Computed values

formula  space group  case  functional  remark  ΔE_f [eV]
V-Cr compound VCr₃  No. 123  neutral Oᵢ, 32-atom supercell, V-rich conditions  r²SCAN  -  -1.32
Ba2BiNbO6  R3  neutral Ba interstitial, 30-atom cell, from the pure elements  rev-vdW-DF2  doubtful: it includes the strain energy of another functional's geometry  2.43
GaAlBP₃  No. 8  neutral Liᵢ, 36-site supercell, all Δμ = 0 relative to the elemental phases  HSE  doubtful: it includes the strain energy of another functional's geometry  1.13
Rb₂Zn₂OS₂  No. 12  neutral V_S, 28-site supercell, all Δμ = 0 relative to the elemental phases  r2SCAN+D3(BJ)  -  4.05
lithium barium indium chloride (LiBaInCl₆)  No. 149  neutral Clᵢ, 27-site supercell, all Δμ = 0 relative to the elemental phases  r2SCAN+D3(BJ)-ATM  -  0.54
sodium mercury fluoride (NaHgF₃)  No. 161  neutral Na_Hg, 40-site supercell, all Δμ = 0 relative to the elemental phases  r²SCAN  doubtful  -1.48
indium gallium aluminum arsenide (InGa₃Al₃As₇)  No. 160  neutral In_Ga (site 1 of 3), 42-site supercell, all Δμ = 0 relative to the elemental phases  r²SCAN  -  0.19
GaAl2N2As  P3m1  neutral As vacancy (site 1 of 2), 48-atom cell, from the pure elements  r²SCAN  -  -0.56
Hf2Nb2CN3  P4/mmm  neutral Nb vacancy, 32-atom cell, from the pure elements  HSE  doubtful: it includes the strain energy of another functional's geometry  1.91
Ca3Sc2HfAs6  C2/m  neutral As vacancy (site 2 of 2), 36-atom cell, from the pure elements  r2SCAN+rVV10  doubtful: it includes the strain energy of another functional's geometry  1.28
In₅Al₂N₂P₅  No. 44  neutral V_Al (next to 4 P), 28-site supercell, all Δμ = 0 relative to the elemental phases  r²SCAN  -  4.86
LaAg3Zn2  P6/mmm  neutral La interstitial, 36-atom cell, from the pure elements  GGA-PBEsol  doubtful: a label or description may not fit the structure that was computed  1.58
Pd-Au-Al compound Pd₂Au₈Al  No. 2  neutral V_Au (site 4 of 4), 33-site supercell, all Δμ = 0 relative to the elemental phases  PET-OMAD-S (machine-learned potential)  -  0.66
copper germanide (Cu₇Ge)  No. 225  neutral V_Ge, 32-atom supercell, Ge-rich conditions  PET-MAD-S 1.6 (machine-learned potential)  -  0.90
CaZnSi₂N₄  No. 82  neutral V_Ca, 40-site supercell, all Δμ = 0 relative to the elemental phases  HSE  doubtful: it includes the strain energy of another functional's geometry  7.03
elpasolite Cs₂NaSbCl₆  -  neutral Oᵢ, 30-site supercell, all Δμ = 0 relative to the elemental phases  HSE  -  0.97
tantalum titanium carbide (TaTi₃C₄)  No. 65  neutral V_Ta, 48-site supercell, all Δμ = 0 relative to the elemental phases  PET-MAD-S 1.6 (machine-learned potential)  -  7.56
La-Pt-Ni compound LaPt₄Ni  No. 162  neutral V_La (next to 18 Pt), 36-site supercell, all Δμ = 0 relative to the elemental phases  HSE  doubtful: it includes the strain energy of another functional's geometry  6.47
CaCuAs  I41md  neutral Cu-on-As antisite, 30-atom cell, from the pure elements  SOGGA  doubtful: it includes the strain energy of another functional's geometry  2.58
Mg-Cr-Pd compound MgCrPd₆  No. 123  neutral V_Mg, 32-site supercell, all Δμ = 0 relative to the elemental phases  GGA-PBEsol  -  3.34
InGa₃Te₂Se₂  No. 160  neutral V_Se (site 1 of 2), 32-site supercell, all Δμ = 0 relative to the elemental phases  rVV10  -  2.89
Hf₃S₂SeTe₃  No. 157  neutral Se_Te, 27-site supercell, all Δμ = 0 relative to the elemental phases  HSE06+D3(BJ)  doubtful: it includes the strain energy of another functional's geometry  -0.76
tantalum tungsten molybdenum selenide (TaW₂MoSe₈)  No. 8  neutral V_W (site 2 of 2), 24-site supercell, all Δμ = 0 relative to the elemental phases  PET-OMat-S (machine-learned potential)  doubtful: it includes the strain energy of another functional's geometry  3.71
ordered Ge₁.₅Si₁.₅N₄  No. 174  neutral Siᵢ, 28-site supercell, all Δμ = 0 relative to the elemental phases  HSE  doubtful: it includes the strain energy of another functional's geometry  3.34
ordered RuGe₀.₅Sn₀.₅  No. 123  neutral Sn_Ge, 32-site supercell, all Δμ = 0 relative to the elemental phases  r²SCAN  -  0.51
radium tin fluoride (RaSnF₆)  No. 148  neutral Liᵢ, 24-site supercell, all Δμ = 0 relative to the elemental phases  r2SCAN+D3(BJ)  -  -0.50
ordered Hg₀.₂₅Zn₀.₇₅S  No. 160  neutral V_Hg (site 2 of 2), 48-site supercell, all Δμ = 0 relative to the elemental phases  SCAN+rVV10  doubtful: it includes the strain energy of another functional's geometry  1.93
hafnium zirconium titanium nitride (Hf₃Zr₃Ti₂N₈)  No. 8  neutral V_Ti (site 2 of 2), 48-site supercell, all Δμ = 0 relative to the elemental phases  r2SCAN+D3(BJ)-ATM  -  2.37
AsP₃  No. 160  neutral V_P (site 3 of 3), 64-atom supercell, As-rich conditions  r2SCAN+D3(BJ)  doubtful: it includes the strain energy of another functional's geometry  1.20
calcium rhodium arsenide (Ca₂Rh₃As)  No. 166  neutral V_Rh, 24-site supercell, all Δμ = 0 relative to the elemental phases  PET-MAD-S 1.6 (machine-learned potential)  -  1.19
La5Zn3  P4/mmm  neutral H interstitial, 32-atom cell, Zn-rich  HSE  doubtful: it includes the strain energy of another functional's geometry  -0.99
zirconium palladium antimonide (ZrPdSb)  No. 62  neutral Zr_Pd, 24-site supercell, all Δμ = 0 relative to the elemental phases  DFT-LDA  doubtful: it includes the strain energy of another functional's geometry  0.92